| Crystal | Symmetry | Functional | Result |
|---|---|---|---|
| monoclinic Zr2PtGe | P21/m | r²SCAN | ε2^inter(0.5 eV) 61; ε2^inter(0.75 eV) 31; ε2^inter(1 eV) 30; ε2^inter(1.25 eV) 24; ε2^inter(1.5 eV) 20; ε2^inter(2 eV) 15 |
| monoclinic Zr2AsSe6 | C2/m | r2SCAN+rVV10 | ε2^inter(3 eV) 10; ε2^inter(5 eV) 12 |
| tetragonal Pd9Au2Zn | P4/mmm | r²SCAN | ε2^inter(3 eV) 9.4; ε2^inter(5 eV) 4.9 |
| orthorhombic YPdCu | Cmcm | r²SCAN | ε2^inter(3 eV) 11; ε2^inter(5 eV) 6.2 |
| tetragonal SrPtGaAl2 | I4mm | r²SCAN | ε2^inter(0.5 eV) 23; ε2^inter(0.75 eV) 24; ε2^inter(1 eV) 34; ε2^inter(1.25 eV) 33; ε2^inter(1.5 eV) 26; ε2^inter(2 eV) 18 |
| tetragonal La2Pt3AlSn4 | P-4m2 | r²SCAN | ε2^inter(3 eV) 13; ε2^inter(5 eV) 7.7 |
| monoclinic Ti2SbSe6 | C2/m | r2SCAN+rVV10 | ε2^inter(3 eV) 7.0; ε2^inter(5 eV) 12 |
| orthorhombic Ba3Au4In4 | Immm | r²SCAN | ε2^inter(0.5 eV) 70; ε2^inter(0.75 eV) 44; ε2^inter(1 eV) 34; ε2^inter(1.25 eV) 24; ε2^inter(1.5 eV) 19; ε2^inter(2 eV) 10 |